Simulation summary

According to r2SCAN, monoclinic In$_{2}$PdBa$_{3}$ (C2/c) has a volume of 38 Å³ per atom.

At the r2SCAN level, BaLa2O2 (I4/mmm) (no spin) shows a volume of 35 Å³ per atom.

At the r2SCAN+rVV10 level, trigonal La$_{4}$Pb$_{2}$I$_{3}$ (P$\bar{3}$m1) shows a volume of 38 Å³ per atom.

At the Boltzmann equation in r2SCAN, with Se's mass set to 32.1 level, Be5Te3Se2 (C2) (temperature: 300, mass of: Se, mass: 32.1) shows a mean lattice thermal conductivity at 300 K by the Boltzmann equation in r2SCAN, with one element's mass changed of 29.11 W/(m K), a lattice thermal conductivity in its best direction at 300 K by the Boltzmann equation in r2SCAN, with one element's mass changed of 31.65 W/(m K), a lattice thermal conductivity in its worst direction at 300 K by the Boltzmann equation in r2SCAN, with one element's mass changed of 27.72 W/(m K), a ratio of the best direction's lattice thermal conductivity to the worst's at 300 K by the Boltzmann equation in r2SCAN, with one element's mass changed of 1.14, a mean lattice thermal conductivity with one isotope of each element at 300 K by the Boltzmann equation in r2SCAN, with one element's mass changed of 33.72 W/(m K) and a mean width of the phonons, as a share of their frequency, at 300 K by the Boltzmann equation in r2SCAN, with one element's mass changed of 0.37 %.

According to r2SCAN, monoclinic InSc$_{3}$S$_{6}$ (C2/c) (temperature: 300) has a lattice thermal conductivity in its best direction at 300 K by the Boltzmann equation in r2SCAN of 2.48 W/(m K), a mean lattice thermal conductivity with one isotope of each element at 300 K by the Boltzmann equation in r2SCAN of 2.23 W/(m K), a share of the heat-carrying phonons' scattering that is by four-phonon collisions at 300 K by the Boltzmann equation in r2SCAN of 8.2 %, a free path beyond which half of the heat is carried at 300 K by the Boltzmann equation in r2SCAN of 34.7 nm, a lattice thermal conductivity along a at 300 K by the Boltzmann equation in r2SCAN of 2.09 W/(m K) and a lattice thermal conductivity along b at 300 K by the Boltzmann equation in r2SCAN of 2.24 W/(m K).

At the r2SCAN level, Y2In (P63/mmc) shows a ratio of the second-greatest to the greatest of the three principal plasma energies of 0.73, a share of sunlight that a flat surface absorbs of 50 %, a transmittance of daylight through a film 10 nm thick of 34 %, a plasmonic quality −ε1/ε2 at 633 nm of 0.00, a reflectance at 633 nm of 48 % and a contrast of the reflectance between polarisations at 633 nm of 5 points.

At the r2SCAN level, rock-salt YAs shows a density of 5.51 g/cm³, an energy above competing phases of -293 meV/atom and a states at Fermi level of 0.08 per eV per atom. Experimentally, it has a density of 5.59 g/cm³ (cubic).

According to r2SCAN+rVV10, CuZnGaSe3 (C2221) has a computed least direct gap of 0.84 eV.

According to r2SCAN, monoclinic PtTeO$_{4}$ (C2/c) has a formation energy of -0.6 eV per atom.

According to r2SCAN, the (101) surface of Ca2LaCuF8 (I4/mmm) has a surface energy of 0.5 J/m².

At the r2SCAN level, rhombohedral SmLiS$_{2}$ (R$\bar{3}$m) shows a formation energy of -2.1 eV per atom.

According to r2SCAN, orthorhombic Ag$_{5}$Pd$_{3}$ (Cmmm) has a width of the hyperbolic range of photon energy of 0.00 eV, a chroma C* of 5, a lightness L* of 78, a redness a* of 2, a yellowness b* of 4 and a least plasma energy over polarisations of 6.64 eV.

At the r2SCAN level, tetragonal Zn$_{2}$GeS$_{4}$ (I$\bar{4}$) (temperature: 300) shows a lattice thermal conductivity along c at 300 K by the Boltzmann equation in r2SCAN of 10.23 W/(m K).

At the perturbation theory (r2SCAN) level, orthorhombic SnIn$_{4}$Te$_{7}$ (Pmn2$_{1}$) shows an electronic permittivity, as AMSET was given it of 8.7.

According to r2SCAN, the hexagonal BiPd (10$\bar{1}$1) surface (P6$_{3}$/mmc) has a surface energy of 0.8 J/m².

At the HSE06 with spin-orbit coupling where it matters, over all directions level, tetragonal Ga$_{2}$GeSe (I$\bar{4}$2d) shows a mean electron effective mass of 0.07 electron masses.